gaseous TaF5(thf), name: pentafluoro(tetrahydrofuran)tantalum / ωB97X-D3(BJ) / maximum F-Ta-O angle: 180 deg